Calculated properties

Formula & Space group & System & Functional & Result \\
\hline
Zn4AlO5 & I-4 & - & r²SCAN & rigidity modulus 43 GPa; Young's modulus (Y) 118 GPa \\
tetragonal ordered Be2PdSe2.5S0.5 & P-4m2 & - & r²SCAN & atomic volume 18.2 Å3/atom \\
orthorhombic Al2O & Fmmm & - & HSE06+D3 & ρ 2.31 g/cm³; decomposition energy (negative if stable) 737 meV per atom \\
orthorhombic AsLiNiO4 & Pnma & (101) face & r2SCAN+U & surface energy 0.82 J m⁻² \\